Computed values

Compound, Space group, System, Method, Surface energy [J/m²]
ZrCr2Al4, "I4/mmm, #139", "(101) surface, 11.8 Å film", r²SCAN, 1.8